First-principles data

Calculations on the Sn–O complex (Sn_Ga–O_i) in beta-Ga2O3 (net charge 0, electron spin 1/2, host Ga site with 6 bonds to O averaging 2.00 Å, symmetry close to C1) with PBEsol on HSE06 geometries (remark: this charge is never the stable one) yield a net spin on all the Ga atoms of -0.01 electrons, a net spin on all the O atoms of 1.02 electrons and a net spin on all the Sn atoms of -0.01 electrons.